DFT results

Within DFT-HSE06, a copper atom occupying a hafnium lattice site in m-HfO2 (total spin moment of 2 μB in the -1 charge state and 1 μB in the -2 charge state, with a metastable structure in the -1 charge state) is found to have a double acceptor level (-2/-1) above E_v of 1.29 eV and a double acceptor level (-2/-1) below E_c of 4.43 eV.